compound & case & method & remark & result \\
\hline
adsorbate-free W(110) surface & ordered monolayer of the carboxylic acid C11H5F17O2 (R-COOH → RCOO* + ½ H2, R = 1H,1H,2H,2H-perfluorodecyl), Γ = 2.83 molecules nm⁻², 1/cell & BEEF-vdW on rev-vdW-DF2 geometries & this kind of calculation missed its lab check; such changes were mostly too negative & work-function modification Δϕ due to the coating -0.83 eV \\
adsorbate-free Mo(110) surface & ordered monolayer of the phosphonic acid C18H39O3P (R-PO(OH)2 → RPO3H* + ½ H2, R = octadecyl), Γ = 3.58 molecules nm⁻², 1/cell & r2SCAN+rVV10 on rev-vdW-DF2 geometries & this kind of calculation missed its lab check; such changes were mostly too negative & work-function modification Δϕ due to the coating -1.95 eV \\
bare monoclinic HfO2(-111) & ordered monolayer of the thiol C4H10S (R-SH → RS* + H*, R = butyl, H* on a surface anion), 4.58 molecules per nm², 2 per cell & rev-vdW-DF2 & this kind of calculation missed its lab check; such changes were mostly too negative; protons moved, so the layer isn't quite the equation's product & Φ$_{coated}$ − Φ$_{uncoated}$ (step in E$_{vac}$ at zero band bending) -0.75 eV \\
adsorbate-free α-Al$_2$O$_3$(0001) & ordered monolayer of the thiol C8H18S (R-SH → RS* + H*, R = octyl, H* on a surface anion), Γ = 3.41 molecules nm⁻², 2/cell & rev-vdW-DF2 & this kind of calculation missed its lab check; such changes were mostly too negative & Φ$_{coated}$ − Φ$_{uncoated}$ (step in E$_{vac}$ at zero band bending) 0.98 eV \\